First-principles data

Q: What does TASK give for an O vacancy near the interface of nitrided SiO2 on the polar faces of 4H-SiC (4.3 Å into the amorphous SiO2 from interface 2, the C face, (000-1), of 4H-SiC against nitrided SiO2, at a site bonded to 2 Si) (remark: one site in one model; a metastable level in HSE06; not converged with the cell's size; the same calculation in HSE06 missed its lab check)?
A: The thermodynamic transition level ε(+2/+1) relative to the 4H-SiC valence band maximum is 0.65 eV.